Calculated properties

linear response in r2SCAN run on Sr2Ag3Al [#8] finished: total EPC strength = 0.40
r2SCAN+rVV10 run on dolomite-type MgCd(CO3)2 finished: crystallographic density D_x = 4.19 g/cc, energy above the convex hull of competing phases = -7 meV atom⁻¹, atomization energy per atom = 5.48 eV per atom
DFT-r2SCAN run on Er2Ir3Sn5 [Cmc21] finished: crystallographic density D_x = 11.98 g/cc, energy above the convex hull of competing phases = -9 meV atom⁻¹, total density of states (TDOS) at E_F = 0.40 per eV per atom
DFT-r2SCAN run on KBa4Bi3O [#140] finished: G = 17 GPa, Young's modulus of elasticity = 42 GPa